Simulation summary

Task: estimate the r²SCAN+D3(BJ) result for an isolated sheet of Bi2Sb2Te3Se3 (under an in-plane biaxial strain of +1.6%).
Answer: electron affinity 5.02 eV

Task: estimate the DFT-HSE06 result for an isolated sheet of GeSe (uniaxial strain ε_xx = +0.75%, x ∥ shortest lattice vector).
Answer: electron affinity 3.21 eV

Task: estimate the DFT-PBEsol result for an isolated sheet of GaTe (uniaxially strained in-plane by +3%, normal to a shortest lattice vector, remaining dimensions unchanged).
Answer: electron affinity 3.94 eV

Task: estimate the TPSS result for an isolated sheet of WSeTe (remark: doubtful).
Answer: electron affinity 3.90 eV

Task: estimate the HSE03 result for an isolated sheet of Cr2F3Cl3 (remark: doubtful).
Answer: electron affinity 4.22 eV

Task: estimate the WC result for an isolated sheet of SnSe (under an in-plane biaxial strain of +0.75%).
Answer: electron affinity 3.65 eV

Task: estimate the HSE03 result for an isolated sheet of SnGePCl (under an in-plane biaxial strain of +2.25%).
Answer: electron affinity 4.26 eV

Q: What does DFT-PBEsol give for an isolated sheet of Sn2STe?
A: The electron affinity is 3.64 eV.